First-principles data

the protolytic elimination of HF from RhF₆ + CH₃OH to form Rh(CH₃O)F₅ in the gas phase was studied in PBE0-D3(BJ)//ωB97X-D3(BJ) (remark: the same calculation in ωB97M-V missed its lab check on activation energies; a structure keeps a stray imaginary mode), where its enthalpy change from separated reactants to the quartet-path TS at 298 K equals -30.0 kJ/mol.

Within DD-PBE0 on HSE06 geometries, O on N's site next to Sc on Al's site in wurtzite AlN (P63mc) (charge 0, spin 1/2, about C1 symmetry, nucleus: Al with 3 N at 1.89 to 1.92 Å and 1 O at 1.96 Å, 2.94 Å from the atom with the most spin) (remark: the isotropic part lacks core polarization) is found to have a ²⁷Al isotropic hyperfine coupling constant of 109 MHz and an axial part b of the aluminum-27 hyperfine interaction (A∥ = A_iso + 2b) of 15.0 MHz.

The band of the antisymmetric Mo-C stretch of C bonded to three Mo, O and W (the 2nd highest in wavenumber of 3 such; one mode per cell) at the reacting site after the step W(CO)6 → W(CO)5* + CO* on bare Mo(110) (1.1 nm² cell) was studied in DFT-PBEsol (remark: the product may have lower forms), where its mean length of the bonds involved in the stretch equals 2.213 Å.

Within HSE06 ΔSCF on r2SCAN+rVV10 geometries, an F atom (bonded to Si; one of 2 alike) of intact adsorbed SiF4 on fluorinated (001)-oriented m-HfO₂ slab with 7.6 bridge-bonded F atoms per nm² (surface concentration Γ = 0.95 nm⁻²) (remark: its lab check passed, but had no case like this; one of several forms of this termination; the surface is metastable, as it has a lower form; at best metastable, as a reacted form is lower) is found to have a F 1s core-level binding energy (CLBE, from the surface's pre-adsorption vacuum level, aligned to one measured peak) of 692.16 eV.

Within DFT-PBEsol, Mo in the symmetric tilt Σ3(111)/[11̄0] GB of fcc Rh (areal solute density 1/0.75 nm⁻²) (remark: only its sign in r2SCAN was checked against measurements) is found to have a Rice-Wang change in cleavage work per impurity atom (negative when embrittling), impurity at its minimum-energy site on either cleaved surface of -0.26 eV.

Within DFT-r2SCAN, an O atom (bonded to 1 Ga and 2 Zn; 2.97 Å from the defect) at interstitial H (charge +1; as a hydroxyl; nearest metals Ga at 2.4 Å, Zn at 2.5 Å, Zn at 2.6 Å, Ga at 2.8 Å and Ga at 3.1 Å) in amorphous Ga-Zn oxide (Ga:Zn = 2:1) (remark: such values missed their lab check; a learned potential made the glass) is found to have a ¹⁷O NMR quadrupolar coupling parameter C_Q of 5.24 MHz and an electric field gradient asymmetry parameter of 0.85.

a wurtzite-phase Zn₀.₆₇Mg₀.₃₃O (0001) layer between two grounded Zr-terminated ZrB₂ (0001) contacts (8 cation layers, ordered alloy with the minority cation in zigzag chains, AlB₂-structure ZrB₂ electrodes strained to the film's in-plane lattice, single domain) was studied in r2SCAN+rVV10 (remark: not checked against measurements), where its avg. out-of-plane polar cation–anion offset (bulk) equals 0.61 Å.

gaseous V(C11H21Si2)2 (C11H21Si2 has SMILES C[Si](C)(C)c1cc[c-]([Si](C)(C)C)c1) (from the crystal with space group C2/c, 2 formula units per primitive cell) was studied in r2SCAN on an unrelaxed geometry taken from a crystal, where its relative energy of the S = 1/2 state with respect to the S = 3/2 state equals 63 kJ/mol.

Within HISS, Ni on Ge's site in rutile GeO2 (P42/mnm) (net spin 1 μB at charge -1 and 2 μB at charge -2) (remark: from an extrapolated curve; such barriers missed their lab check, and real ones can be far lower) is found to have an Eb,p (classical, CC diagram, q = -2 before capture) of 0.46 eV.

A pair made of a Sr dopant on a Hf site and a Sr dopant on a Hf site (Sr_Hf–Sr_Hf) in ordered Hf₀.₅Zr₀.₅O₂ (Pc, No. 7) (polar orthorhombic phase, Hf and Zr in alternate (001) planes, charge -1, spin 1/2, about C1 symmetry, nucleus: Zr with 7 O at 2.03 to 2.38 Å, 2.11 Å from the atom with the most spin) was studied in DFT-HSE06 (remark: this charge is never the stable one; the isotropic part is numerically unsure by about 3 MHz; the isotropic part lacks core polarization), where its A(⁹¹Zr) principal value (smallest in magnitude) equals 13.5 MHz, its A(⁹¹Zr) principal value (middle in magnitude) equals 14.2 MHz and its largest-magnitude principal value of the ⁹¹Zr hyperfine tensor equals 16.3 MHz.

Within DFT-r2SCAN, B on Si's site in 3C-SiC (F-43m) is found to have a nearest-neighbor B-C distance (charge state 0) of 1.67 Å and a displacement of B from the lattice site in charge state 0 of 0.28 Å.

Within r2SCAN ΔSCF on r2SCAN+rVV10 geometries, an In atom (in C2H6In; bonded to 2 C, and to 2 O of the surface) of the adsorbed product of the step O-H* + InMe3 → O-InMe2* + CH4 on hydroxylated wurtzite-phase ZnO(101̄0) carrying 3.0 terminal and 3.0 bridging OH with 3.0 co-adsorbed H₂O per nm² (surface concentration Γ = 0.75 nm⁻²) (remark: not checked against measurements; the product may have lower forms) is found to have a core-level shift (CLS) of In 3d5/2 relative to indium coordinated by 3 C in a free trimethylindium molecule of -1.09 eV, an In 3d5/2 initial-state shift vs. In bonded to 3 C in gas-phase InMe3 of -0.11 eV and a final-state (screening) contribution to the In 3d5/2 core-level shift relative to In bonded to 3 C in gaseous InMe3 of -0.98 eV.